Q: What does WC give for Mn2SrO4 (#70) (at the lattice parameters of CaMn2O4)?
A: The calculated energy band gap is 1.45 eV.

Q: What does PBE0@PBE give for Ga2AlP3 (C222) (-1.5% biaxial strain in the (010) plane)?
A: The calculated energy band gap is 2.78 eV.

Task: estimate the PBE0@PBE result for SrBaZr2O6 (P4/mmm) (+1.5% uniaxial strain along [100], other dimensions held).
Answer: calculated energy band gap 5.75 eV

Task: estimate the GGA-PBE result for MgCu4Sn (F-43m) (-0.75% uniaxial strain along [110]).
Answer: calculated energy band gap 0.00 eV

In experiments on NaNbO3 (Pbcm), the band gap is 3.4 eV (approximate typical value).
Task: estimate the GW (G0W0 from PBE) result for NaNbO3 (R3m).
Answer: calculated energy band gap 3.84 eV

Task: estimate the GGA-PBE result for GeBi2Se2Te2 (Imm2) (at 2 GPa).
Answer: calculated energy band gap 0.00 eV

Q: What does HSE give for InAlBi2 (P3m1)?
A: The calculated energy band gap is 0.00 eV.

Task: estimate the HSE result for AlGaIn2As4 (#25) (under biaxial strain of -2.4% in the (100) plane).
Answer: calculated energy band gap 1.15 eV

Q: What does RPBE+D3 give for Mg2PI (#156)?
A: The calculated energy band gap is 2.07 eV.

Measurements on FeSi (B20, P213) at ambient pressure find a band gap of 0.05 eV (at low temperature, approximate).
Task: estimate the GW (G0W0 from PBE) result for epsilon-FeSi (at p = 8 GPa) (remark: doubtful: the step to a band edge, which was taken from another method's bands, may not hold here).
Answer: calculated energy band gap 0.18 eV

When unstrained BP (zincblende, F-43m) is measured, the band gap is 2.1 eV (300 K).
Task: estimate the GGA-PBE result for zinc blende BP (under biaxial strain of +1.5% in the (001) plane).
Answer: calculated energy band gap 0.93 eV

In the lab, InN (F-43m) shows a band gap of 0.61 eV (zincblende, direct).
Task: estimate the HSEsol result for InN (F-43m).
Answer: calculated energy band gap 0.48 eV

Task: estimate the PBE+D3(BJ) result for ZrV2SSe5 (P3m1) (on the lattice of ZrSn2SSe5).
Answer: calculated energy band gap 0.00 eV

Experimentally, TiO2 (I41/amd) has a band gap of 3.23 eV (anatase).
Task: estimate the PBE0 result for anatase TiO2 (I41/amd).
Answer: calculated energy band gap 4.29 eV

In experiments on unstrained PbSe (Fm-3m), the band gap is 0.27 eV (approximate).
Task: estimate the GGA-PBEsol result for B1 PbSe (under biaxial strain of +2% in the (111) plane).
Answer: calculated energy band gap 0.00 eV

Q: What does TPSS give for In2TeSe (#123) (at p = 1.5 GPa)?
A: The calculated energy band gap is 0.00 eV.